| compound | symmetry | system | theory | remark | result |
|---|---|---|---|---|---|
| quartz (silica) | P3221, No. 154 | complex of a F atom occupying an O lattice site and a C atom occupying a Si lattice site, charge +1, C1 symmetry, local vibrational mode: the 4th highest of 4, mainly a stretch of Si-F, in a phonon gap | DFT-r2SCAN | its lab check passed, but had no case like this; may lie within the host's longitudinal optical band | isotope shift of the harmonic wavenumber (³⁰Si in place of ²⁸Si at a Si 1.59 Å from the defect's F) -13.2 cm-1 |
| amorphous oxide with a metal composition of In:Ga:Zn = 10:1:1 | - | O atom (bonded to 1 In, 1 Ga and 1 Zn; 3.46 Å from the defect) at interstitial H (charge -1; as H on metal; nearest metals In at 2.0 Å, In at 2.0 Å, In at 2.5 Å, In at 3.0 Å and Zn at 3.1 Å) | LAK on r2SCAN geometries | such values missed their lab check; a learned potential made the glass; usually not the lowest form at this charge | quadrupole coupling C_Q of ¹⁷O 5.29 MHz |
| a-InGaZnO4 cooled at a rate of 270 × 10¹² K/s | - | O atom (bonded to 1 In and 2 Ga; 3.90 Å from the defect) at an O vacancy holding one H (charge -1; as H on metal; the missing O was bonded to 1 In and 3 Zn; nearest metals In at 1.6 Å, In at 1.8 Å, Zn at 2.0 Å, Zn at 3.6 Å and In at 3.9 Å) | LAK on r2SCAN geometries | such values missed their lab check; a learned potential made the glass; metals trap two of the electrons, and in HSE06 such forms are almost never as stable as charge +1; includes a lasting rearrangement of the glass | quadrupole coupling C_Q of ¹⁷O 5.15 MHz |
| amorphous oxide with a metal composition of In:Ga:Zn = 1:1:2 | - | H atom (of a hydroxyl; nearest O at 0.995 and 1.64 Å; its O has Zn at 2.06 Å (which has 5 O), Zn at 2.12 Å (5 O), In at 2.20 Å (5 O)) at interstitial H (charge -1; as a hydroxyl; nearest metals In at 2.5 Å, In at 2.6 Å, Zn at 2.6 Å, Zn at 2.8 Å and In at 2.9 Å) | LAK on r2SCAN geometries | such values missed their lab check, which had only other elements; a learned potential made the glass; metals trap two of the electrons, and in HSE06 such forms are almost never as stable as charge +1 | quadrupole coupling C_Q of ²H 0.197 MHz; field-gradient asymmetry η 0.06 |